DFT results

melt-quenched amorphous Sn₀.₅₄Zn₀.₃₁Zr₀.₀₈In₀.₀₇O₁.₆₆ / r²SCAN+rVV10 (remark: a learned potential made the glass; this method failed its lab check; its conductivities tend to be low) / thermal conductivity at 100 K from Allen-Feldman theory: 0.452 W/m·K / thermal conductivity at 150 K from Allen-Feldman theory: 0.602 W/m·K / thermal conductivity at 200 K from Allen-Feldman theory: 0.705 W/m·K / thermal conductivity at 250 K from Allen-Feldman theory: 0.777 W/m·K / thermal conductivity at 400 K from Allen-Feldman theory: 0.887 W/m·K / thermal conductivity at 500 K from Allen-Feldman theory: 0.921 W/m·K